DFT results

compound & symmetry & theory & remark & bulk over shear modulus & longitudinal sound speed [km/s] & transverse sound speed [km/s] & mean sound speed [km/s] & Debye temperature [K] & minimum lattice thermal conductivity [W/(m K)] \\
\hline
orthorhombic MgCu$_6$Zn$_6$ & #71 & r²SCAN & metallic, and in good metals electrons carry most of the heat & 2.30 & 4.90 & 2.57 & 2.87 & 359 & 0.99 \\
monoclinic MnP$_2$S$_6$ & #5 & r2SCAN+rVV10 & - & 1.52 & 4.32 & 2.56 & 2.84 & 306 & 0.69 \\
Sb2Si3O9 & P63/m & r2SCAN+rVV10 & - & 1.17 & 5.09 & 3.22 & 3.54 & 444 & 1.1 \\
BaMgIrAl2 & P4/mmm & r²SCAN & metallic, and in good metals electrons carry most of the heat & 1.59 & 4.82 & 2.82 & 3.12 & 324 & 0.70 \\
Ca2YZn6 & P6/mmm & r²SCAN & metallic, and in good metals electrons carry most of the heat & 2.26 & 4.14 & 2.19 & 2.44 & 264 & 0.63 \\
monoclinic Ir$_2$PtGe$_4$ & #12 & r²SCAN & metallic, and in good metals electrons carry most of the heat & 2.19 & 4.37 & 2.33 & 2.60 & 296 & 0.73 \\
orthorhombic CaMg$_6$Cu$_6$ & #71 & r²SCAN & metallic, and in good metals electrons carry most of the heat & 2.20 & 5.07 & 2.70 & 3.01 & 351 & 0.89 \\
AgMnP2O7 & P21/c & r2SCAN+U & - & 2.26 & 5.40 & 2.85 & 3.19 & 415 & 1.2 \\
monoclinic Zr$_3$Ga$_3$Al & #12 & r²SCAN & metallic, and in good metals electrons carry most of the heat & 1.56 & 5.86 & 3.44 & 3.82 & 429 & 1.0 \\
monoclinic Ca$_8$In$_2$Ga & #12 & r²SCAN & metallic, and in good metals electrons carry most of the heat & 1.40 & 4.33 & 2.62 & 2.89 & 270 & 0.52 \\
tetragonal Zn$_3$GaAl$_{12}$ & #123 & r²SCAN & metallic, and in good metals electrons carry most of the heat & 2.54 & 5.88 & 2.99 & 3.35 & 397 & 1.0 \\
MgSc2O4 & Fd-3m & r²SCAN & - & 1.94 & 8.63 & 4.77 & 5.32 & 693 & 1.9 \\
cubic KMg$_4$Mn$_6$O$_{15}$ & #229 & r2SCAN+U & metallic, and in good metals electrons carry most of the heat & 1.57 & 7.51 & 4.41 & 4.89 & 656 & 1.8 \\
Ca2Cu2AsP & P-6m2 & r²SCAN & - & 1.43 & 5.66 & 3.40 & 3.76 & 419 & 0.97 \\
V6RuSi & Pm-3 & r²SCAN & metallic, and in good metals electrons carry most of the heat & 2.23 & 7.17 & 3.80 & 4.25 & 537 & 1.5 \\
SrBiMnSbO6 & Pc & r2SCAN+U & - & 2.09 & 5.14 & 2.78 & 3.10 & 389 & 1.1 \\
trigonal Ba$_2$SrBi$_2$ & #164 & r2SCAN+rVV10 & - & 2.35 & 2.70 & 1.41 & 1.57 & 133 & 0.25 \\
tetragonal Ti$_2$Pt$_2$InSb & #122 & r²SCAN & - & 2.50 & 4.72 & 2.41 & 2.70 & 297 & 0.73 \\
triclinic Sm$_3$(BO$_3$)S$_3$ & #2 & r²SCAN & - & 2.07 & 5.30 & 2.87 & 3.21 & 368 & 0.92 \\
orthorhombic Ag$_2$NiF$_5$ & #55 & r2SCAN+U & metallic, and in good metals electrons carry most of the heat & 3.38 & 4.06 & 1.87 & 2.10 & 273 & 0.82 \\
rhombohedral Mg$_3$Rh$_3$As & #166 & r²SCAN & metallic, and in good metals electrons carry most of the heat & 2.15 & 5.43 & 2.91 & 3.25 & 384 & 0.98 \\
orthorhombic Ir$_4$Au$_2$B$_3$ & #38 & r²SCAN & metallic, and in good metals electrons carry most of the heat & 4.06 & 4.35 & 1.87 & 2.12 & 271 & 0.83 \\
tetragonal BiCrIrO$_6$ & #102 & r2SCAN+U & - & 2.21 & 5.84 & 3.10 & 3.47 & 456 & 1.3 \\
CaNi4P2 & P42/mnm & r²SCAN & metallic, and in good metals electrons carry most of the heat & 2.00 & 6.58 & 3.60 & 4.02 & 512 & 1.4 \\